Crystal & System & Theory & Remark & Result \\
\hline
baddeleyite (zirconia) & Sr substitutional on Zr (Sr_Zr), charge -1, spin 1/2, about C1 symmetry, nucleus: Zr with 7 O at 2.05 to 2.25 Å, 3.14 Å from the atom with the most spin & PBEsol on HSE06 geometries & this charge is never the stable one & quadrupole coupling eQVzz/h of ⁹¹Zr -20.0 MHz; net spin on the atom (in its Voronoi cell) -0.003 electrons \\
homogeneous gas reaction IrH(CO)4 + O → Ir(CO)4 + OH (abstraction by O) & - & transition-state theory with Eckart tunneling on ωB97M-V//ωB97X-D3(BJ) & not checked against measurements; overstated, as the saddle lies below the reactants; strong spin-orbit coupling is left out & log10 of the rate constant in cm³ molecule⁻¹ s⁻¹ (100 °C, high-pressure limit) -11.3; log10 of the rate constant in cm³ molecule⁻¹ s⁻¹ (200 °C, high-pressure limit) -11.3; log10 of the rate constant in cm³ molecule⁻¹ s⁻¹ (300 °C, high-pressure limit) -11.3; log10 of the rate constant in cm³ molecule⁻¹ s⁻¹ (400 °C, high-pressure limit) -11.3 \\